DFT results

| Crystal | System | Theory | Remark | Result |
|---|---|---|---|---|
| hydroxylated monoclinic HfO₂(1̄11) surface (2.3 terminal OH/nm², 2.3 bridging OH/nm²) | N atom (bonded to 2 C and Si) of intact adsorbed SiH2(NMe2)2, coverage 0.76 per nm² | HSE06 ΔSCF on r²SCAN+rVV10 geometries | its lab check passed, but had no case like this; a bond of the surface opens | binding energy E_b of the nitrogen 1s level with respect to the vacuum level of the surface without adsorbates (calibrated to one measured line) 403.34 eV |
| clean β-Si₃N₄(101̄0) surface | surface N atom (bonded to 2 Si, and to W of the adsorbate; level with the adsorbate-free surface's top heavy atom; one of 2 alike) beside reacted WF6 (split into F4W (on N) and 2 × F (on Si)), coverage 0.76 per nm² | HSE06 ΔSCF on r²SCAN+rVV10 geometries | its lab check passed, but had no case like this; other products may be lower; less sure, as electrons probably drifted into a level that the hole pulls down | binding energy E_b of the nitrogen 1s level with respect to the vacuum level of the surface without adsorbates (calibrated to one measured line) 403.21 eV; N 1s chemical shift referenced to the substrate's own N 1s line -0.38 eV |